First-principles data

We ran r²SCAN+rVV10//rev-vdW-DF2 on CFO adsorbed on the Rh (100) facet (remark: the same calculation in rev-vdW-DF2 missed its lab check) and found that its formation energy with H2O(g), CH4(g), HF(g) and H2(g) as reference species is 1.22 eV.